Computed values

Calculations on MgSn2HgS4 (magnesium tin mercury sulfide) (#10) with GGA-PBEsol yield an energy of formation of -0.58 eV/atom.
Calculations on Rh2O3(II)-type In2O3 ((010) biaxial strain, ε = +1.5%) with PBE0-1/3 yield a calculated smallest direct gap of 4.011 eV, an energy relative to the unstrained cell of 5.293 meV/atom and a mean in-plane stress, positive in tension of 4.568 GPa. As measured, unstrained In2O3 (cubic, Ia-3) has a band gap of 2.8 eV (direct).
With HSE03, we obtain for KNa2P (potassium sodium phosphide) (#59) a volume of 28.2 Å³/atom.
Calculations on Ag2GeHgS3Te (#8) ((001) biaxial strain, ε = +1.5%) with r2SCAN0 (remark: doubtful) yield a calculated smallest direct gap of 1.766 eV.
With WC, we obtain for the Re-Al-Pb compound ReAlPb (#107) a shear modulus (Hill average) of 93.30 GPa, a Young's modulus (Hill average) of 228.2 GPa, an elastic constant C11 of 266.6 GPa, an elastic constant C12 of 106.0 GPa, an elastic constant C13 of 85.62 GPa and an elastic constant C33 of 178.9 GPa.
Calculations on Ge3N8Si3 (#166) with PET-MAD-S 1.6 (machine-learned potential) yield a shear modulus (Hill average) of 215.8 GPa, a Young's modulus (Hill average) of 515.1 GPa, an elastic constant C11 of 614.4 GPa, an elastic constant C12 of 142.1 GPa, an elastic constant C13 of 89.95 GPa and an elastic constant C33 of 645.9 GPa.
Calculations on SSc2Se (#166) with r²SCAN (remark: without LO-TO splitting) yield a top optical phonon of 345 cm-1.
Calculations on BiCuOSe (#129) with GGA-PBEsol yield a calculated smallest direct gap of 0.390 eV.
Calculations on ScCoH6 (R-3m) with GGA-PBEsol yield a lowest optical phonon at the zone centre (negative if imaginary) of -30.33 cm⁻¹.
Calculations on the Ni-Al compound Ni5Al3 (#65) ((010) biaxial strain, ε = +3%) with HSE (remark: without LO-TO splitting) yield a top optical phonon of 375 cm-1.
Calculations on YNi3Si2 (yttrium nickel silicide) (#65) with GGA-PBEsol yield a bulk modulus of 169 GPa.
Calculations on GeIO6Sc (#149) (at the lattice parameters of ScPbIO6) with GGA-PBEsol yield a lowest optical phonon at the zone centre (negative if imaginary) of -154.2 cm⁻¹.
With evGW0@r2SCAN, we obtain for BGa2P3 (#156) (-1.2% strain applied along the [0001] axis) a calculated smallest direct gap of 1.806 eV.
Calculations on the Pt-Al compound PtAl3 (#164) (at the lattice parameters of CuAl3) with SG4 yield a resistivity times mean free path, ρλ (in the basal plane) of 9.610 10⁻¹⁶ Ω m² and a resistivity times mean free path, ρλ (along c) of 6.703 10⁻¹⁶ Ω m².
Calculations on Ge4OS7 (#1) with GGA-PBEsol yield a static permittivity of 10.1.
With r²SCAN, we obtain for AsCaNi2Si (#107) a resistivity from phonons at 300 K (in the basal plane) of 33.49 μΩ cm, a resistivity from phonons at 300 K (along c) of 21.00 μΩ cm, an electron-phonon coupling constant λ of 0.443 and an electrons' mean free path at 300 K of 4.904 nm.